First-principles data

Calculations on Nd2GeO5 in P2_1/c with r2SCAN meta-GGA yield a Nd 5d electron count per atom (filled states) of 1.2, an occupied Nd 5d band center relative to the valence band maximum of -2.18 eV, a Ge 4s electron count per atom (filled states) of 0.6, an occupied Ge 4s band center relative to the valence band maximum of -6.48 eV, a Ge 4p electron count per atom (filled states) of 1.0 and an occupied Ge 4p band center relative to the valence band maximum of -3.59 eV.
With r2SCAN meta-GGA, we obtain for CaPtAgGa2 in P4/nmm a (ρλ)_max (worst transport axis) of 20.3 ×10⁻¹⁶ Ω m².